Computed values

Sr$_{3}$MoO$_{6}$ (C2/m, #12) / r2SCAN / effective mass of electrons along the crystallographic b axis 0.77 m0 / effective mass of electrons at an angle of 11° to the crystallographic c axis 1.1 m0 / m$_{n}$* at 11° to the bc-plane normal 3.2 m0
BaLuSi4N7 (P63mc) / r2SCAN / conduction-band effective mass parallel to the ab plane 0.53 m0 / electron effective mass along c 0.44 m0
Ba$_{4}$SbPO (I4mm, #107) / r2SCAN+rVV10 / conduction-band effective mass parallel to the ab plane 0.22 m0 / electron effective mass along c 0.97 m0
BiCrAsO6 (C2) / r2SCAN+U / conduction-band effective mass at 12° from the normal to the (001) plane 2.7 m0 / effective electron mass at 12° to the a direction 11 m0 / effective mass of electrons along the crystallographic b axis 23 m0
Rb3TaTe2S2 (Fmm2) / r2SCAN+rVV10 / effective mass of electrons along the crystallographic b axis 0.60 m0 / electron effective mass along the a axis 1.4 m0 / electron effective mass along c 2.1 m0
HgTi2I6 (C2/m) / r2SCAN+U+rVV10 / effective mass of electrons along the crystallographic b axis 3.4 m0 / conduction-band effective mass at 12° from [101] 4.3 m0 / electron effective mass along [10−1] 9.0 m0
Rb$_{2}$PdPt$_{2}$S$_{4}$ (Fmmm, #69) / r2SCAN+rVV10 / electron effective mass along c 0.62 m0 / effective mass of electrons along the crystallographic b axis 2.0 m0 / electron effective mass along the a axis 2.5 m0
NaGdO2 (I41/amd) / r2SCAN / conduction-band effective mass parallel to the ab plane 0.50 m0 / electron effective mass along c 0.37 m0
Cs$_{2}$MgGeS$_{4}$ (Fddd, #70) / r2SCAN+rVV10 / effective mass of electrons along the crystallographic b axis 0.79 m0 / electron effective mass along the a axis 0.87 m0 / electron effective mass along c 1.5 m0
Ca$_{4}$PbSn (P4/mmm, #123) / r2SCAN / conduction-band effective mass parallel to the ab plane 0.47 m0 / electron effective mass along c 0.44 m0
BeSc$_{6}$Br$_{10}$ (P-1, #2) / r2SCAN+rVV10 / m$_{e}$* at 4° from b 1.1 m0 / m$_{n}$* at 18° to the bc-plane normal 2.5 m0 / conduction-band effective mass at 7° from the normal to the (001) plane 4.8 m0
Sr2Mn2O5 (Cmmm) / r2SCAN+U / electron effective mass along the a axis 0.83 m0 / electron effective mass along c 1.7 m0 / effective mass of electrons along the crystallographic b axis 4.2 m0